First-principles data

Formula	Symmetry	Method	Remark	net spin moment [μB/atom]
YWN3	R3c	r2SCAN	-	0.0
Gd<sub>2</sub>NiPd<sub>3</sub>Sn<sub>2</sub>	#224	r2SCAN	-	0.0
OsSbAs	Pmn21	r2SCAN	-	0.0
BaCaMg4P4	P-3m1	r2SCAN	-	0.0
Rb2BeHfO4	I-4	r2SCAN+rVV10	-	0.0
Ti<sub>5</sub>RuSb<sub>3</sub>	#193	r2SCAN	-	0.0
Cd2ZrF8	I-42m	r2SCAN0	-	0.0
Co<sub>3</sub>TiO<sub>5</sub>	#5	r2SCAN+U	the magnetic order is undecided	0.0
Mn2Ni2SbAs	P-4m2	r2SCAN	-	1.3
BeInAlS<sub>4</sub>	#62	r2SCAN	-	0.0
Li<sub>4</sub>Hf<sub>4</sub>Os<sub>3</sub>	#139	r2SCAN	-	0.0
Mn<sub>2</sub>Rh<sub>4</sub>AlGe	#129	r2SCAN	-	1.1
AgAlP<sub>2</sub>Se<sub>6</sub>	#5	HSEsol	-	0.0
KYMgCl6	P312	r2SCANh	-	0.0
K<sub>3</sub>RhF<sub>6</sub>	#225	r2SCAN	-	0.0
MoMn<sub>3</sub>B<sub>4</sub>	#6	r2SCAN	-	0.9
Ba<sub>2</sub>InO<sub>3</sub>F	#129	r2SCAN	-	0.0
MnSb<sub>2</sub>	#140	r2SCAN	-	0.0
NaPd2O4	Pm	r2SCAN	-	0.0
Ca<sub>2</sub>ScIrO<sub>6</sub>	#12	r2SCAN	-	0.2
(H<sub>3</sub>O)Na<sub>2</sub>(HF)<sub>2</sub>(HF<sub>2</sub>)F<sub>2</sub>	#12	r2SCAN+rVV10	-	0.0
KNaTe<sub>5</sub>	#63	r2SCAN+rVV10	-	0.0
La<sub>2</sub>PdSe<sub>4</sub>	#122	r2SCAN+rVV10	-	0.0
Ba<sub>2</sub>Ca<sub>3</sub>AuSb<sub>3</sub>	#185	r2SCAN	-	0.0
LaNi5P3	Cmcm	PBE	-	0.0
Ag<sub>3</sub>Al<sub>2</sub>Te<sub>4</sub>I	#119	r2SCANh	-	0.0
Ba<sub>2</sub>AcBiO<sub>6</sub>	#7	r2SCAN	-	0.0
TlF	#225	r2SCAN	-	0.0
Na<sub>2</sub>FeSe<sub>2</sub>	#72	r2SCAN	-	0.0
CsVO<sub>3</sub>	#57	r2SCAN+rVV10	-	0.0
Hg<sub>3</sub>Ni<sub>2</sub>Te<sub>2</sub>F<sub>6</sub>	#164	r2SCAN	-	0.3
Cs<sub>4</sub>Cd<sub>2</sub>TeSe<sub>3</sub>	#8	r2SCAN+rVV10	-	0.0